Crystal	Space group	Case	Method	Remark	Result
LaNi2PN	No. 63	-	PBEsol	-	density of states within about 0.4 eV of the Fermi level 0.661 states/eV per atom; shear modulus (Hill average) 92.34 GPa; Young's modulus (Hill average) 234.9 GPa; highest zone-centre vibration of the computed cell 522.5 cm⁻¹; Poisson's ratio (Hill average) 0.272; longitudinal speed of sound in a polycrystal 6.277 km/s
Ta3Rh	No. 225	-	PBEsol+SOC	-	density of states within about 0.2 eV of the Fermi level 0.547 states/eV per atom
InGaAl3As5	No. 44	-	HSE06	without LO-TO splitting	highest zone-center phonon frequency 388 cm-1
RuNiCuAl3	No. 99	-	HSEsol	-	theoretical band gap 0.0 eV
HfNb3CN3	No. 156	-	r2SCAN-L	-	density of states within about 0.2 eV of the Fermi level 0.415 states/eV per atom
Na3Ag2AuF6	No. 12	-	rev-vdW-DF2	-	volume 16 Å³/atom
CaPbO2S	P4mm	-	rMS-RPBEl	-	theoretical band gap 0.0 eV
CdIr2Sn2	No. 164	ε_biax = +1% in the (0001) plane	CHGNet 0.3.0 (machine-learned potential)	without LO-TO splitting	highest zone-center phonon frequency 109 cm-1
Ge2S2SeTe	No. 156	-	rMS-RPBEl	-	density of states within about 0.2 eV of the Fermi level 0.371 states/eV per atom
V3Cu	No. 65	-	HSE06	-	density of states within about 0.2 eV of the Fermi level 0.640 states/eV per atom; mean Fermi velocity 4.358 10⁵ m/s
SrCa2NAs	No. 123	at the lattice parameters of SrCa2NSb	HSE06	without LO-TO splitting	highest zone-center phonon frequency 327 cm-1
nickel carbodiimide (NiCN2)	No. 166	-	HSE06	-	hole mass (harmonic mean over directions) 0.653 m_e; largest spin moment on one atom 1.658 μB